Computed values

Within r²SCAN+SOC, an AuPd2Pt(10-10) slab (R-3m, no. 166) (d_slab = 8.0 Å) (remark: doubtful: it includes the strain energy of another functional's geometry) is found to have a γ_surf of 1.6 J m-2.

Within GGA-PBEsol, Cu3S8Ti3 (R-3m, no. 166) is found to have an elastic stiffness coefficient c33 of 162.1 GPa, an elastic stiffness coefficient c44 of 18.46 GPa, a VRH Poisson's ratio of 0.371, a vL (polycrystal) of 5.821 km s⁻¹, a polycrystalline transverse sound velocity of 2.634 km s⁻¹ and an elastic-constant Debye temperature TD of 343.6 K.

Within rVV10, a sheet of Bi2Sb4S3Te6 (Cm) (1 layer) is found to have an orientationally averaged effective hole mass (harmonic average) of 0.296 mₑ.

Within r²SCAN, a Li substitutional on Zn (site 1 of 2) in AgTi12Zn3 (P4/mmm, no. 123) (1 out of 6) is found to have a density of states N(E) averaged over approximately EF ± 0.4 eV of 1.274 states/eV per atom.

Within r²SCAN+rVV10, Ca substituting for Ti in Ti2AlC MAX phase (P63/mmc) (1 in 16) is found to have a density of states N(E) averaged over approximately EF ± 0.4 eV of 0.433 states/eV per atom.

Within GGA-PBEsol, the (11-20) face of ZnSe (zinc(II) selenide) (R3m, no. 160) (d_slab = 4.0 Å) is found to have an ionization potential of 5.9 eV. When ZnSe (F-43m) is measured, the ionisation energy is 6.76 eV.

a HfN2Y(11-20) slab (R-3m, no. 166) (d_slab = 4.9 Å) was studied in r²SCAN+SOC, where its γ_surf equals 2.8 J m-2.

Within B1WC, AsH2Rb4SbSn2 (Pm, no. 6) is found to have a computed band gap of 1.0 eV.

Within GGA-PBEsol, a neutral Bi monovacancy in BiCl6Cu2K (R-3, no. 148) (40 atoms per supercell) is found to have a computed largest gap near EF of 2.084 eV and a computed HOMO-LUMO gap of 0.000 eV.

The (100) surface of Pb5SSe2Te2 (I4mm) (9.3 Å film) was studied in r²SCAN, where its ionization potential equals 4.6 eV.

Within HISS, Mg2NiO3 (P-3m1) is found to have a magnetic moment of 0.3 μB/atom.

A Hg substitutional on Al in AlMo2W (Fm-3m, no. 225) (doped with 12.5% mercury) was studied in r²SCAN, where its density of states N(E) averaged over approximately EF ± 0.4 eV equals 0.788 states/eV per atom.

Au3In2Pd (C2/m, no. 12) was studied in r²SCAN (remark: doubtful: it includes the strain energy of another functional's geometry), where its enthalpy of formation equals -0.2 eV per atom.

a Ca2O3Zn(001) slab (Immm, no. 71) (d_slab = 14.5 Å) was studied in GGA-PBEsol, where its E_vac − E_CBM equals 1.5 eV.

Within GGA-PBEsol, Au4Ti (I4/m, no. 87) (remark: doubtful: the average over energy may be far from the value at the Fermi level itself, and can even change the other way) is found to have a density of states N(E) averaged over approximately EF ± 0.4 eV of 0.736 states/eV per atom.

Co2RhTa (P4/mmm, no. 123) was studied in r²SCAN, where its lattice parameter a equals 3.718 Å and its cell length c equals 3.671 Å.

Within r²SCAN+SOC, LaScAl2 (P4/mmm) is found to have a density of states N(E) averaged over approximately EF ± 0.2 eV of 0.509 states/eV per atom and a Fermi velocity averaged over the Fermi surface of 4.416 10⁵ m/s.

Within HSE, a Ge3LaPt(110) slab (P2/m, no. 10) (d_slab = 12.0 Å) is found to have a computed band gap of 0.0 eV.

Within HISS, an Al2B2Fe3(110) slab (Cmmm, no. 65) (d_slab = 5.7 Å) is found to have a computed band gap of 0.0 eV.

a SbSc2Te(11-20) slab (R3m, no. 160) (d_slab = 8.1 Å) was studied in GGA-PBEsol, where its density of states N(E) averaged over approximately EF ± 0.2 eV equals 0.725 states/eV per atom.

a MgSc2Zn(110) slab (P4/mmm, no. 123) (d_slab = 7.0 Å) was studied in GGA-PBEsol, where its γ_surf equals 1.3 J m-2.

Within r²SCAN, In2NZr4 (I41/amd, no. 141) is found to have a lattice parameter a of 4.408 Å, a cell length c of 28.18 Å, a density ρ of 7.379 g/cm^3, a mean nearest-neighbour distance of 2.504 Å and a minimum interatomic distance of 2.205 Å.

Hf substituting for Sc in Heusler ScCu2Ga (Fm-3m) (1 in 8) was studied in rev-vdW-DF2 (remark: doubtful: it includes the strain energy of another functional's geometry), where its substitution energy equals 0.2 eV.

C4HfTa2W (R3m, no. 160) was studied in TPSS, where its density of states N(E) averaged over approximately EF ± 0.4 eV equals 0.305 states/eV per atom.

Within HSE12, the (010) face of NaC (sodium carbide) (Immm, no. 71) (d_slab = 16.2 Å) is found to have a computed minimum direct band gap of 4.811 eV.

Within HSE, a (100) film of ZrTiAg (about 9 Å thick, with Li for the outermost Ag) is found to have a density of states N(E) averaged over approximately EF ± 0.2 eV of 0.496 states/eV per atom, a spin polarization P close to the Fermi level of 2.13 % and a largest on-site spin moment of 1.417 μ_B.

CuGeIrS4 (Imma, no. 74) was studied in HSE, where its computed largest gap near EF equals 1.371 eV and its computed HOMO-LUMO gap equals 1.371 eV.

Within HSE, a Cu substitutional on Fe in FeIn2O4 (I41/amd, no. 141) (1 out of 4) is found to have a density of states N(E) averaged over approximately EF ± 0.4 eV of 0.162 states/eV per atom, a spin polarization P close to the Fermi level of -55.26 %, a net spin magnetic moment per cell of 13 μ_B and a largest on-site spin moment of 4.048 μ_B.

An Au substitutional on Ni in NiRu2W (P4/mmm, no. 123) (1 out of 8) was studied in GGA-PBEsol, where its density of states N(E) averaged over approximately EF ± 0.4 eV equals 0.728 states/eV per atom.

Within HSEsol, a neutral Co monovacancy in CaCoGe2Ni (I-4m2, no. 119) (25 atoms per supercell) is found to have a density of states N(E) averaged over approximately EF ± 0.4 eV of 0.347 states/eV per atom, a spin polarization P close to the Fermi level of 11.36 %, a net spin magnetic moment per cell of 5.822 μ_B and a largest on-site spin moment of 1.650 μ_B.

The (010) surface of Ca3Ni2Ga4 (C2/m) (4.3 Å film) was studied in HSE, where its density of states N(E) averaged over approximately EF ± 0.2 eV equals 0.422 states/eV per atom.

A neutral W-on-Pt antisite defect in CoPtW (Imm2, no. 44) (27 atoms per supercell) was studied in vdW-DF2, where its density of states N(E) averaged over approximately EF ± 0.4 eV equals 0.880 states/eV per atom.